DFT results

HSE06 on r²SCAN geometries gives a Ga atom (bonded to 4 O; to 5 O without the defect; 2.38 Å from the defect) at an O vacancy holding one H (charge -1; as H on metal; the missing O was bonded to 3 Ga; nearest metals Ga at 1.9 Å, Ga at 2.4 Å, Ga at 2.5 Å, Ga at 2.7 Å and Zn at 3.4 Å) in a-InGaZnO4 model prepared by cooling at 3 K/ps (remark: such values missed their lab check; a learned potential made the glass; it may ionize in a larger cell; metals trap two of the electrons, and in HSE06 such forms are almost never as stable as charge +1) a NQCC C_Q for Ga-71 of 33.0 MHz.